Computed values

## hexagonal Pd3Cu (P63/mmc), (0001) surface, d_slab = 6.7 Å
r²SCAN+SOC results
surface energy: 1.49 J m⁻²

## β-sodium azide, (10-10) surface, d_slab = 5.3 Å
DFT (LDA) results
remark: doubtful: it includes the strain energy of another functional's geometry
surface energy: 0.47 J m⁻²